Simulation summary

r²SCAN+rVV10//rev-vdW-DF2 gives the bond scission of adsorbed CH3CHCH that gives CH3CCH* and H* on ruthenium (10-15) (remark: the same calculation in rev-vdW-DF2 missed its lab check) an activation energy from the adsorbed reactant of 0.15 eV.

RPBE//rev-vdW-DF2 predicts that the bond scission of adsorbed CH2C(CH)N that gives CHC(CH)N* and H* on molybdenum (111) has an activation energy from the adsorbed reactant of 0.92 eV.

r²SCAN+rVV10//rev-vdW-DF2 gives the dissociation step *Al(CH3)Cl2 → *AlCl2 + *CH3 on the (211) facet of Rh (remark: the same calculation in rev-vdW-DF2 missed its lab check; the slab's lower magnetic state isn't used) an activation energy from the adsorbed reactant of 0.07 eV and a transition-state energy relative to the gas-phase reactant of -3.23 eV.